First-principles data

MgZn3S2SeTe (Pm)
functional: HISS
remark: doubtful: it includes the strain energy of another functional's geometry
enthalpy of mixing ΔH_mix from the Pm end members Zn4S2SeTe and Mg4S2SeTe: 39.65 meV atom⁻¹